Computed values

With HSE06 hybrid DFT, we obtain for F_O in tungstia [P21/c, monoclinic] (4e Wyckoff site, 2 W neighbours, mean distance 1.91 Å) (remark: a less sure level; the host's gap is unsure; this method missed its lab check) a transition level below conduction band (+1/0) of 0.25 eV. With rev-vdW-DF2//r2SCAN+rVV10, we obtain for the reaction La* + 3 F* + 2 Hacnac(g) → La vacancy + LaF(acnac)2(g) + 2 HF(g) (acnac = 4-iminopent-2-en-2-olate) at a top La atom (originally bonded to 9 F) on LaF3(0001) (1.33 nm² cell) (remark: r2SCAN+rVV10 missed its lab check on which materials etch) an overall reaction energy per atom removed of 5.61 eV. With r2SCAN on r2SCAN+rVV10 geometries, we obtain for a surface In atom (bonded to 5 O, and to O of the adsorbate; 1.2 Å below the adsorbate-free surface's top heavy atom) beside the adsorbed product of the step O-Sn(OMe)3* + H2O → O-Sn(OH)(OMe)2* + MeOH (earlier: Sn(OMe)4 monomer binds at O-H and loses OMe as MeOH) on OH-terminated amorphous InGaZnO4 (6.9 OH nm⁻²) (coverage = 0.86/nm2) (remark: one small patch, and a learned potential made the glass; the surface is metastable, as it has a lower form; the product may have lower forms) a Bader charge of In (ground state) of 1.97 e and a Bader charge of In (with the core hole, counting its charge) of 2.42 e. With ωB97M-V//ωB97X-D3(BJ), we obtain for an intermediate of the gas-phase protolysis Pt(acac)2 + (CH3)3CNH2 → Pt((CH3)3CNH)(acac) + Hacac (singlet, whose only reacting bonds are the old H-N and the new Pt-N, off the path; Hacac: acetylacetone (enol), acac: acetylacetonate) (remark: not checked against measurements) an enthalpy at 298 K relative to the separated reactants of -80.5 kJ/mol. Calculations on adsorbed SiH3CH3 → adsorbed SiH2CH3 + adsorbed H on Ni/Si-terminated NiSi(111) bearing 1.3 iPr-amd ligands per nm² (1.54 nm² cell, iPr-amd: N,N'-diisopropylacetamidinate) with RPBE//rev-vdW-DF2 (remark: not checked against measurements; an adsorbed state may be short-lived) yield a reaction energy (each species adsorbed separately) of -0.67 eV. With RPBE, we obtain for a regular Si-Si bond site near the interface in model 2 of the SiO2/Si(001) stack (1.9 Å into the Si from interface 1, total charge 0, reaction: Si-Si + NH3 → Si-NH2 + H-Si) (remark: one path at one site in one model; an end point may not be fully relaxed; the path dips below its start; not checked against measurements) a reaction energy (final less initial state) of 0.13 eV. With HSE06 + one-dimensional multiphonon theory, we obtain for C on Ge's site next to C on Ge's site in diamond-cubic Ge [Fd-3m] (net spin 1 μB at charge -1 and 0 μB at charge -2) (remark: the spin is unsure; the pair isn't bound at some charges; from an extrapolated curve; other routes probably dominate; such values missed their lab check badly, and real capture can be far faster) a direct multiphonon capture cross-section at 300 K (hole capture at charge -2) of 9e-21 cm², a direct multiphonon capture cross-section at 150 K (hole capture at charge -2) of 9.7e-23 cm², a direct multiphonon capture cross-section at 450 K (hole capture at charge -2) of 2.1e-19 cm², a direct multiphonon capture coefficient at 300 K (hole capture at charge -2) of 1.7e-13 cm³/s and an activation energy of the capture cross-section near 300 K (hole capture at charge -2) of 0.20 eV. With DFT (PBEsol), we obtain for Zn_i in rock-salt magnesium monoxide (charge-neutral) an on-site force constant of Zn (softest direction) of 11.1 eV/Å², an on-site force constant of Zn (intermediate direction) of 11.1 eV/Å² and an on-site force constant of Zn (stiffest direction) of 22.4 eV/Å². Calculations on an In atom (bonded to 5 O and 1 H; to 6 O without the defect; 2.27 Å from the defect) at interstitial H (charge -1; as H on metal; nearest metals In at 1.8 Å, In at 2.3 Å, In at 2.4 Å, In at 3.6 Å and In at 3.7 Å) in amorphous In-Zn oxide (In:Zn = 5:1) with r2SCAN meta-GGA (remark: not checked against measurements; a learned potential made the glass; usually not the lowest form at this charge; includes a lasting rearrangement of the glass; without the cell's charged background, about 0.2 eV higher per unit of positive charge; with the core hole its sign may differ) yield an initial-state In 1s binding-energy shift (relative to its element's mean in the defect-free film) of -0.03 eV and an initial-state In 1s binding-energy shift (relative to the same atom without the defect) of 0.10 eV. With rev-vdW-DF2, we obtain for an ordered monolayer of the amine C4H11N (R-NH2 → RNH2*, R = butyl) on unmodified ZrO2(001) in the monoclinic phase (remark: this kind of calculation missed its lab check; at one density or more, includes a rearrangement of the surface) a packing density with the lowest energy per molecule (out of 2.48 and 3.73) of 2.48 molecules/nm². With r2SCAN with HSE06 band edges, we obtain for Mn_i in ordered In0.125Al0.875N [Cm, monoclinic] (ordered phase of the alloy) (remark: a lower state may be missing; an unsure finite-size correction) a zero phonon line (electron capture at charge +3) of 3.84 eV, a relaxation energy (electron capture at charge +3) of 0.90 eV, a mean phonon energy (electron capture at charge +3) of 70 meV, a lower bound on the Huang Rhys factor (electron capture at charge +3) of 12.8, a classical barrier to nonradiative capture (electron capture at charge +3) of 2.42 eV and an emission width at 300 K (electron capture at charge +3) of 0.63 eV. Calculations on an O atom (bonded to 3 Hf at 2.03 to 2.12 Å; 2.4 Å from the defect's centre; 3.2 Å into the amorphous HfO2 from the interface) at an O vacancy (charge 0; 5.5 Å into the amorphous HfO2 from the interface) in a stack of HfO2 on In3GaZn2O8 (both amorphous) with HSE06 hybrid DFT (remark: one small model of the interface) yield an intrinsic-atomic-orbital (IAO) charge of O (ground state) of -0.74 e.